* YMoO3 in Pnma: r²SCAN cell volume per atom 12.1 Å^3/atom